Calculations on MoF6 adsorbed on Si-terminated Mo3Si(110) precovered with 14.8 F per nm² (1.35 nm² cell) with rev-vdW-DF2 (remark: the surface itself rearranges; the layer has a lower arrangement that the search missed; may include a further rebuilding of the surface) yield a shortest interfacial F–Mo bond, adsorbate F to surface Mo of 2.18 Å and a largest Mo-F bond length inside the adsorbate of 2.08 Å.